AgInO(AsO4) in P212121, No. 19 by r²SCAN+rVV10 → cell volume per atom 13.4 Å³ per atom
Ni2FeRuO6 in R3 by r²SCAN+U → mass density 6.06 g/cm³